{"compound": "CaCuPtGe2", "space_group": "I-4m2", "system": "(100) slab, 8.4 Å thick", "method": "DFT (r2SCAN)", "work function φ [eV]": 4.01}
{"compound": "TaPtS2Se2", "space_group": "Cm", "system": "atomically thin sheet, 1 layer thick", "method": "DFT (r2SCAN)", "remark": "doubtful", "work function φ [eV]": 4.81}
{"compound": "CeIrGe3", "space_group": "I4mm", "system": "(100) surface, 4.4 Å film", "method": "v2-sregTM", "remark": "doubtful", "work function φ [eV]": 4.50}
{"compound": "Pt3AuZn4", "space_group": "P4/mmm", "system": "(110) slab, 4.0 Å thick", "method": "WC", "work function φ [eV]": 4.46}
{"compound": "TiCoP", "space_group": "Pnma", "system": "(010) slab, 3.5 Å thick", "method": "r2SCAN+rVV10", "work function φ [eV]": 4.44}
{"compound": "Nb2WS5Se", "space_group": "Cm", "system": "atomically thin sheet, 1 layer thick", "method": "vdW-DF", "remark": "doubtful", "work function φ [eV]": 5.99}
{"compound": "Zr3AuC", "space_group": "Cmcm", "system": "(110) slab, 9.7 Å thick", "method": "DFT-PBEsol", "work function φ [eV]": 3.17}
{"compound": "Ni2SnAs", "space_group": "Pmmn", "system": "(001) surface, 19.5 Å film", "method": "r2SCAN+rVV10", "work function φ [eV]": 4.56}
{"compound": "SrScP", "space_group": "P4/nmm", "system": "(100) slab, 16.6 Å thick", "method": "DFT (r2SCAN)", "work function φ [eV]": 3.15}
{"compound": "Au8Ga3Sn2", "space_group": "C2/m", "system": "(100) slab, 6.7 Å thick", "method": "BEEF-vdW", "work function φ [eV]": 4.66}
{"compound": "NiGeP3", "space_group": "Cc", "system": "(010) slab, 5.3 Å thick", "method": "hybrid DFT (HSE06)", "work function φ [eV]": 4.59}
{"compound": "RuInI6", "space_group": "C2", "system": "sheet, 1 layer", "method": "DFT (LDA)", "work function φ [eV]": 5.40}
{"compound": "Rh2NiZn3", "space_group": "P-3m1", "system": "(10-10) slab, 7.2 Å thick", "method": "BEEF-vdW", "work function φ [eV]": 4.79}
{"compound": "BaCuSi", "space_group": "P-6m2", "system": "(11-20) surface, 12.3 Å film", "method": "AM05", "work function φ [eV]": 2.33}
{"compound": "MgCoAs", "space_group": "Pnma", "system": "(110) slab, 6.7 Å thick", "method": "r2SCAN+rVV10", "remark": "doubtful", "work function φ [eV]": 4.05}
{"compound": "RuFeIrSi", "space_group": "F-43m", "system": "(110) slab, 8.3 Å thick", "method": "DFT-PBEsol", "work function φ [eV]": 5.03}
{"compound": "Ba2Fe2OSe2F2", "space_group": "I4/mmm", "system": "(100) surface, 6.2 Å film", "method": "hybrid DFT (HSE06)", "work function φ [eV]": 2.99}
{"compound": "BaIr2As2", "space_group": "I4/mmm", "system": "(100) slab, 8.1 Å thick", "method": "MS-PBEl", "work function φ [eV]": 3.44}
{"compound": "Pt4Cu3Al", "space_group": "C2/m", "system": "(100) surface, 3.9 Å film", "method": "hybrid DFT (HSE06)", "work function φ [eV]": 5.16}
{"compound": "Sr6Pt2Au", "space_group": "P-31m", "system": "(11-20) surface, 3.7 Å film", "method": "SOGGA", "work function φ [eV]": 2.55}
{"compound": "TiIrZnGa", "space_group": "F-43m", "system": "(110) slab, 12.9 Å thick", "method": "r2SCAN+SOC", "work function φ [eV]": 4.52}
{"compound": "AgSnSb", "space_group": "F-43m", "system": "(110) slab, 4.8 Å thick", "method": "LAK", "remark": "doubtful", "work function φ [eV]": 4.43}
{"compound": "SrLa4Ag5", "space_group": "P4/mmm", "system": "(110) slab, 8.0 Å thick", "method": "DFT (r2SCAN)", "remark": "doubtful: the cells may differ in a second way, such as a distortion that only some of them made, so their differences needn't come from the stated change", "work function φ [eV]": 2.89}
{"compound": "Nb2MoSe6", "space_group": "C2/m", "system": "atomically thin sheet, 1 layer thick", "method": "DFT (r2SCAN)", "work function φ [eV]": 5.42}
{"compound": "MgTi4InN2", "space_group": "P-6m2", "system": "(11-20) slab, 6.1 Å thick", "method": "DFT (r2SCAN)", "work function φ [eV]": 3.33}
{"compound": "MgCoGa2", "system": "film, in (010) orientation,, ~7 Å thick, indexed on the ordered crystal's axes, outermost Ga replaced by Sn", "method": "hybrid DFT (HSE06)", "remark": "doubtful: this k-mesh is coarse for a metal", "work function φ [eV]": 4.58}
{"compound": "Ba2IrPdIn4", "space_group": "Amm2", "system": "(010) slab, 6.8 Å thick", "method": "hybrid DFT (HSE06)", "work function φ [eV]": 2.99}
{"compound": "LaY5Sb6", "space_group": "C2/m", "system": "(010) surface, 13.1 Å film", "method": "DFT (r2SCAN)", "work function φ [eV]": 4.00}
{"compound": "ZnAl3", "space_group": "P4/mmm", "system": "(110) slab, 6.0 Å thick", "method": "HISS", "work function φ [eV]": 4.61}
{"compound": "V3W3Mo", "space_group": "P-1", "system": "(001) surface, 12.1 Å film", "method": "DFT (LDA)", "work function φ [eV]": 4.36}
{"compound": "RhPt8Pd2", "space_group": "C2/m", "system": "(100) slab, 20.3 Å thick", "method": "MVS", "work function φ [eV]": 4.84}
{"compound": "Sr2CaGa2Ge2", "space_group": "Immm", "system": "(010) slab, 11.6 Å thick", "method": "DFT (r2SCAN)", "work function φ [eV]": 3.46}